formula	case	theory	remark	result
Al-doped HfO2/SiO2 bilayer on the Si(001) substrate	O atom (bonded to 2 Si at 1.62 Å with an angle of 152°; 3.3 Å from the defect's centre; 1.0 Å into the amorphous SiO2 from the Si/SiO2 interface at the channel's upper face) at a Si dangling bond (backed by three Si) (charge +1; 1.0 Å into the Si from the Si/SiO2 interface at the channel's upper face) in a stack	HSE06 ΔSCF	atoms' shifts narrowly missed their lab check; one small model of the interface	O 1s CLS vs. the same atom with the defect absent 0.31 eV
alpha-quartz O2Si	Ge(Si) defect, charge 0, atom: O with 1 Si at 1.62 Å and 1 Ge at 1.73 Å, 1.7 Å from the defect	HSE06 ΔSCF on r²SCAN geometries	such values missed their lab check	O 1s core-level shift relative to the perfect crystal -0.15 eV